Computed values

Calculations on an O atom (bonded to 1 In, 1 Ga and 1 Zn; 3.31 Å from the defect) at interstitial H (charge -1; as H on metal; nearest metals Zn at 1.6 Å, Zn at 1.8 Å, Zn at 3.3 Å, Ga at 3.4 Å and Ga at 3.7 Å) in low-density amorphous InGaZnO4 (5.24 g/cm³) with r²SCAN (remark: not checked against measurements; a learned potential made the glass; usually not the lowest form at this charge; without the cell's charged background, about 0.2 eV higher per unit of positive charge; with the core hole its sign may differ) yield an initial-state oxygen 1s core-electron binding energy minus its mean value in the film without defects of 0.13 eV and a change in the atom's initial-state O 1s binding energy on introducing the defect of 0.25 eV.
Calculations on an O atom (bonded to 4 Zn; 2.43 Å from the defect) at an O vacancy (charge +2; the missing O was bonded to 1 In, 1 Ga and 2 Zn; nearest metals Zn at 1.8 Å, In at 2.3 Å, Zn at 2.5 Å, Zn at 3.0 Å and Ga at 3.1 Å) in amorphous InGaZnO_x (In/Ga/Zn molar ratio 1/1/2) with r²SCAN (remark: not checked against measurements; a learned potential made the glass; includes a lasting rearrangement of the glass; without the cell's charged background, about 0.2 eV higher per unit of positive charge; with the core hole its sign may differ) yield an initial-state oxygen 1s core-electron binding energy minus its mean value in the film without defects of -0.04 eV and a change in the atom's initial-state O 1s binding energy on introducing the defect of -0.01 eV.
With r²SCAN, we obtain for an O atom (bonded to 4 Zn; 2.68 Å from the defect) at interstitial H (charge -1; as H on metal; nearest metals Ga at 1.7 Å, Zn at 2.0 Å, Zn at 2.4 Å, Zn at 2.8 Å and Zn at 3.2 Å) in amorphous In-Ga-Zn oxide (In:Ga:Zn = 2:1:3) (remark: not checked against measurements; a learned potential made the glass; usually not the lowest form at this charge; without the cell's charged background, about 0.2 eV higher per unit of positive charge; with the core hole its sign may differ) an initial-state oxygen 1s core-electron binding energy minus its mean value in the film without defects of -0.23 eV and a change in the atom's initial-state O 1s binding energy on introducing the defect of -0.21 eV.
With r²SCAN, we obtain for an O atom (bonded to 1 In and 2 Zn; to 2 In and 2 Zn without the defect; 2.71 Å from the defect) at an O vacancy holding one H (charge -1; as H on metal; the missing O was bonded to 3 In and 1 Zn; nearest metals In at 1.9 Å, In at 2.2 Å, In at 2.2 Å, In at 2.4 Å and Zn at 2.9 Å) in amorphous InGaZnO_x (In/Ga/Zn molar ratio 4/2/3) (remark: not checked against measurements; a learned potential made the glass; it may ionize in a larger cell; metals trap two of the electrons, and in HSE06 such forms are almost never as stable as charge +1; without the cell's charged background, about 0.2 eV higher per unit of positive charge; with the core hole its sign may differ) an initial-state oxygen 1s core-electron binding energy minus its mean value in the film without defects of -0.84 eV and a change in the atom's initial-state O 1s binding energy on introducing the defect of -0.31 eV.